Calculated properties

GGA-PBEsol predicts that the band of the C-C stretch of CH bonded to two C and Hf (the higher in wavenumber of 2 such; 2 modes per cell) at the reacting site after the step O-Hf(C5H5)(NMe2)2* → O-HfH(C5H5)(NMe2)* + MeN=CH2 (earlier: HfCp(NMe2)3 binds at O-H and loses NMe2 as HNMe2) on hydroxylated α-cristobalite SiO2(101) (single silanols, 4.9 OH/nm²) (slab model with a cell area of 1.6 nm²) (remark: the product may have lower forms) has a mean internuclear distance r of the bonds taking part in the stretch of 1.419 Å.
r²SCAN+rVV10 gives Pca2₁ Hf0.5Zr0.5O2 with 6.25% Sc on cation sites, compensated by vacancies on 1.56% of O sites ((001) epitaxial film, biaxial strain of +3%, alloy modelled by one Hf15Zr15Sc2O63 SQS, spatially uniform switching by oxygen transit through the metal planes, via Pbcm) a volume per cation at the transition state of 33.77 Å³ and a theoretical band-gap energy (at the transition state) of 3.5 eV.